We ran GGA-PBEsol on Fr2NaTlF6 (Fm-3m) and found that its lowest optical phonon at the zone centre (negative if imaginary) is 53.58 cm⁻¹, its mean electronic relative permittivity is 2.626, its long-wavelength refractive index (mean over directions) is 1.621 and its birefringence (extraordinary less ordinary index) is 0.000.

We ran r²SCAN on Cu$_4$Cs$_4$Te$_3$Se (Cm, #8) (-3% [100] uniaxial strain) and found that its lowest optical phonon at the zone centre (negative if imaginary) is 15.35 cm⁻¹, its mean electronic relative permittivity is 4.234 and its long-wavelength refractive index (mean over directions) is 2.058.

When hexagonal WC (P-6m2) is calculated with GGA-PBEsol, the lowest optical phonon at the zone centre (negative if imaginary) is 591.7 cm⁻¹.

When zinc blende beryllium selenide (F$\bar{4}$3m, #216) ((001)-plane biaxial strain: +1.5%) is calculated with GGA-PBEsol, the lowest optical phonon at the zone centre (negative if imaginary) is 495.9 cm⁻¹, the mean lattice thermal conductivity at 300 K is 100.8 W/(m K), the lattice thermal conductivity across the c axis at 300 K is 101.6 W/(m K), the lattice thermal conductivity along the c axis at 300 K is 99.17 W/(m K) and the mean lattice thermal conductivity at 300 K with a single isotope of each element is 241.2 W/(m K).

When the Cr-Ir compound CrIr (Pmma, #51) is calculated with PET-OMAD-S (machine-learned potential), the lowest optical phonon at the zone centre (negative if imaginary) is 116.7 cm⁻¹.

When Al$_2$Cs$_2$P$_2$S (C2/m, #12) ((001)-plane biaxial strain: -1%) is calculated with PET-OMat-S (machine-learned potential), the lowest optical phonon at the zone centre (negative if imaginary) is 37.45 cm⁻¹.

When tin(IV) oxide (I4/m, #87) (cell parameters taken from PbO$_2$) is calculated with r²SCAN, the lowest optical phonon at the zone centre (negative if imaginary) is 77.16 cm⁻¹.

When Y$_2$Ba$_2$AsP (Imma, #74) (cell parameters taken from Ba$_2$Sc$_2$AsP) is calculated with GGA-PBEsol, the lowest optical phonon at the zone centre (negative if imaginary) is -80.02 cm⁻¹.

When the Ta-Nb-Cu-Al compound TaNbCuAl$_3$ (R3m, #160) is calculated with r²SCAN, the lowest optical phonon at the zone centre (negative if imaginary) is 127.6 cm⁻¹.

We ran r²SCAN on MoAlB4 (P6/mmm) (-2.4% uniaxial strain along [1-100], other dimensions held) and found that its lowest optical phonon at the zone centre (negative if imaginary) is 143.9 cm⁻¹.

When In$_2$AgPSe$_2$ (I$\bar{4}$m2, #119) ((001)-plane biaxial strain: +1%) is calculated with LDA, the lowest optical phonon at the zone centre (negative if imaginary) is 29.39 cm⁻¹.

We ran PET-MAD-S 1.6+D3(BJ) (machine-learned potential) on 3R-MoSe2 (R3m) (+1.5% uniaxial strain along [1-100], other dimensions held) and found that its lowest optical phonon at the zone centre (negative if imaginary) is 156.8 cm⁻¹.

When Ca$_2$IrCuN$_2$ (calcium iridium copper nitride) (Pmmm, #47) is calculated with MACE-MPA-0 (machine-learned potential), the lowest optical phonon at the zone centre (negative if imaginary) is 65.56 cm⁻¹.

We ran r²SCAN+D4 on GaAu$_2$BS$_4$ (I$\bar{4}$, #82) and found that its lowest optical phonon at the zone centre (negative if imaginary) is -30.90 cm⁻¹.

We ran MACE-MPA-0 (machine-learned potential) on FeRh2In (P4/mmm) (-1.5% uniaxial strain along [100]) and found that its lowest optical phonon at the zone centre (negative if imaginary) is 103.4 cm⁻¹.

We ran vdW-DF2 on NiAs-type titanium monosulphide (strained +4.5% in shear between [11$\bar{2}$0] and [1$\bar{1}$00]) and found that its lowest optical phonon at the zone centre (negative if imaginary) is 200.8 cm⁻¹.

We ran GGA-PBEsol on RbCoF$_6$ (rubidium cobalt fluoride) (R$\bar{3}$m, #166) (cell parameters taken from RbIrF$_6$) and found that its lowest optical phonon at the zone centre (negative if imaginary) is 14.40 cm⁻¹.

We ran r²SCAN on RbCrSe2 (R3m) and found that its lowest optical phonon at the zone centre (negative if imaginary) is 47.29 cm⁻¹.

When Mg$_2$CdZnSe$_4$ (magnesium cadmium zinc selenide) (P3m1, #156) is calculated with PET-OMat-S (machine-learned potential), the lowest optical phonon at the zone centre (negative if imaginary) is 31.62 cm⁻¹, the mean lattice thermal conductivity at 300 K is 5.347 W/(m K), the lattice thermal conductivity across the c axis at 300 K is 5.984 W/(m K), the lattice thermal conductivity along the c axis at 300 K is 4.075 W/(m K) and the mean lattice thermal conductivity at 300 K with a single isotope of each element is 5.537 W/(m K).

When the Cu-Ag compound Cu$_5$Ag (F$\bar{4}$3m, #216) is calculated with GGA-PBEsol, the lowest optical phonon at the zone centre (negative if imaginary) is 52.21 cm⁻¹, the electron-phonon coupling constant λ is 0.231 and the electrons' mean free path at 300 K is 17.59 nm.

When NbPdS2 (P-6m2) is calculated with PET-OMat-S (machine-learned potential), the lowest optical phonon at the zone centre (negative if imaginary) is 79.88 cm⁻¹.

We ran PET-OMAD-S+D3(BJ) (machine-learned potential) on Bi$_3$S$_3$O$_2$ (I4/mmm, #139) (+3% [100] uniaxial strain) and found that its lowest optical phonon at the zone centre (negative if imaginary) is 13.49 cm⁻¹.

When TiVB4 (Immm) is calculated with PET-OMat-S (machine-learned potential), the lowest optical phonon at the zone centre (negative if imaginary) is 282.4 cm⁻¹.

We ran rVV10 on Sn$_3$Ti$_2$S$_7$Se$_3$ (P3m1, #156) (+1.5% strain along [11$\bar{2}$0], no Poisson relaxation) and found that its lowest optical phonon at the zone centre (negative if imaginary) is 14.64 cm⁻¹.